Crystal, Space group, Theory, Result
ZnCu3Hf, P2_1/m, r2SCAN meta-GGA, interband ε2 (0.5 eV) 91; interband ε2 (0.75 eV) 61; interband ε2 (1 eV) 39; interband ε2 (1.25 eV) 34; interband ε2 (1.5 eV) 28; interband ε2 (2 eV) 17
Cr2MnNi9, P4/mmm, r2SCAN meta-GGA, interband ε2 (3 eV) 22; interband ε2 (5 eV) 5.0
SnGa6Mg2, Imm2, r2SCAN meta-GGA, interband ε2 (3 eV) 15; interband ε2 (5 eV) 3.3
W3ScB4, Pmm2, r2SCAN meta-GGA, interband ε2 (3 eV) 18; interband ε2 (5 eV) 13
CuPdY2, P2_1/m, r2SCAN meta-GGA, interband ε2 (3 eV) 7.2; interband ε2 (5 eV) 5.9
NiLaSi, P6_3/mmc, r2SCAN meta-GGA, interband ε2 (3 eV) 8.9; interband ε2 (5 eV) 7.2
AgSn3Te4, I4/mmm, r2SCAN+rVV10, interband ε2 (3 eV) 16; interband ε2 (5 eV) 4.0
Al2AgCu2, P4/mbm, r2SCAN meta-GGA, interband ε2 (3 eV) 11; interband ε2 (5 eV) 4.2
ZrCu2Zn, P63/mmc, r2SCAN meta-GGA, interband ε2 (3 eV) 15; interband ε2 (5 eV) 9.9
TiIrGa5, P4/mmm, r2SCAN meta-GGA, interband ε2 (0.5 eV) 46; interband ε2 (0.75 eV) 31; interband ε2 (1 eV) 25; interband ε2 (1.25 eV) 21; interband ε2 (1.5 eV) 16; interband ε2 (2 eV) 19
Ni2FeAl, Fm-3m, r2SCAN meta-GGA, interband ε2 (0.5 eV) 20; interband ε2 (0.75 eV) 11; interband ε2 (1 eV) 7.4; interband ε2 (1.25 eV) 5.6; interband ε2 (1.5 eV) 8.2; interband ε2 (2 eV) 19
AgBiSbS4, Imma, r2SCAN+rVV10, interband ε2 (3 eV) 10; interband ε2 (5 eV) 11
L12 Pd3Yb, -, r2SCAN meta-GGA, interband ε2 (0.5 eV) 18; interband ε2 (0.75 eV) 14; interband ε2 (1 eV) 13; interband ε2 (1.25 eV) 25; interband ε2 (1.5 eV) 16; interband ε2 (2 eV) 10
V4CP2N, P-3m1, r2SCAN meta-GGA, interband ε2 (3 eV) 16; interband ε2 (5 eV) 11
AuCaBaSi3, Fmmm, r2SCAN meta-GGA, interband ε2 (3 eV) 13; interband ε2 (5 eV) 6.7
SnMnS2, R-3m, r2SCAN meta-GGA, interband ε2 (3 eV) 7.1; interband ε2 (5 eV) 5.5
Sc8P3Se4S, R-3m, r2SCAN meta-GGA, interband ε2 (0.5 eV) 19; interband ε2 (0.75 eV) 4.7; interband ε2 (1 eV) 3.3; interband ε2 (1.25 eV) 12; interband ε2 (1.5 eV) 6.4; interband ε2 (2 eV) 4.5
Cu3Au2Zn2, C2/m, r2SCAN meta-GGA, interband ε2 (0.5 eV) 101; interband ε2 (0.75 eV) 60; interband ε2 (1 eV) 28; interband ε2 (1.25 eV) 16; interband ε2 (1.5 eV) 11; interband ε2 (2 eV) 6.1
SnAs, I4mm, r2SCAN+rVV10, interband ε2 (0.5 eV) 0.00; interband ε2 (0.75 eV) 0.00; interband ε2 (1 eV) 0.08; interband ε2 (1.25 eV) 2.0; interband ε2 (1.5 eV) 7.8; interband ε2 (2 eV) 30
CaZrAu2Ga2, P-6m2, r2SCAN meta-GGA, interband ε2 (3 eV) 17; interband ε2 (5 eV) 7.4
YB12, Fm-3m, r2SCAN meta-GGA, interband ε2 (0.5 eV) 6.4; interband ε2 (0.75 eV) 6.5; interband ε2 (1 eV) 5.7; interband ε2 (1.25 eV) 2.3; interband ε2 (1.5 eV) 1.2; interband ε2 (2 eV) 5.5
In3Sr2, Fdd2, r2SCAN meta-GGA, interband ε2 (3 eV) 10; interband ε2 (5 eV) 4.0
NiCo, I4_1/amd, r2SCAN meta-GGA, interband ε2 (3 eV) 15; interband ε2 (5 eV) 3.9
Co2B, I4/mcm, r2SCAN meta-GGA, interband ε2 (0.5 eV) 70; interband ε2 (0.75 eV) 53; interband ε2 (1 eV) 35; interband ε2 (1.25 eV) 31; interband ε2 (1.5 eV) 27; interband ε2 (2 eV) 21
MgZn5, Cmmm, r2SCAN meta-GGA, interband ε2 (0.5 eV) 198; interband ε2 (0.75 eV) 120; interband ε2 (1 eV) 63; interband ε2 (1.25 eV) 28; interband ε2 (1.5 eV) 16; interband ε2 (2 eV) 9.8
SnZn4Au5, P4/mmm, r2SCAN meta-GGA, interband ε2 (0.5 eV) 89; interband ε2 (0.75 eV) 84; interband ε2 (1 eV) 65; interband ε2 (1.25 eV) 48; interband ε2 (1.5 eV) 34; interband ε2 (2 eV) 22
Ta5TiC4, C2/m, r2SCAN meta-GGA, interband ε2 (3 eV) 17; interband ε2 (5 eV) 11
Y8Si3AsTe3, R-3m, r2SCAN+rVV10, interband ε2 (0.5 eV) 24; interband ε2 (0.75 eV) 9.5; interband ε2 (1 eV) 8.7; interband ε2 (1.25 eV) 9.9; interband ε2 (1.5 eV) 12; interband ε2 (2 eV) 12
Au5Hf3, P4/mmm, r2SCAN meta-GGA, interband ε2 (3 eV) 14; interband ε2 (5 eV) 11
Al4PtB, I4_1/amd, r2SCAN meta-GGA, interband ε2 (0.5 eV) 40; interband ε2 (0.75 eV) 12; interband ε2 (1 eV) 7.5; interband ε2 (1.25 eV) 7.3; interband ε2 (1.5 eV) 11; interband ε2 (2 eV) 10
tetragonal AgCs2F4, -, r2SCAN meta-GGA, interband ε2 (0.5 eV) 2.9; interband ε2 (0.75 eV) 2.7; interband ε2 (1 eV) 1.6; interband ε2 (1.25 eV) 0.63; interband ε2 (1.5 eV) 0.46; interband ε2 (2 eV) 0.03
Al3ZnHf3, C2/m, r2SCAN meta-GGA, interband ε2 (0.5 eV) 37; interband ε2 (0.75 eV) 28; interband ε2 (1 eV) 24; interband ε2 (1.25 eV) 20; interband ε2 (1.5 eV) 19; interband ε2 (2 eV) 18